r²SCAN+rVV10 gives the band of the skeletal bend at C bonded to three C and Hf (mixed with the C-C stretch of CH3 bonded to C; the higher in wavenumber of 2 such; 2 modes per cell) at the reacting site after the step O-H* + Hf(MeCp)2Me(OMe) → O-Hf(MeCp)Me(OMe)* + MeCpH on α-cristobalite SiO2(101) with 4.9 single silanols per nm² (1.6 nm² cell) (remark: such values missed their lab check in r2SCAN+rVV10; the product may have lower forms) a position of the band's lowest-lying mode in the harmonic approximation of 639 1/cm and a maximum harmonic wavenumber among the band's modes of 645 1/cm.